Ti6ZnAs2(10-10) surface [P-62m], slab thickness = 17.8 Å
functional: HSE
theoretical Eg: 0.00 eV

rhombohedral La2CoMnO6(11-20) surface, slab thickness = 5.5 Å
functional: HSE
theoretical Eg: 1.76 eV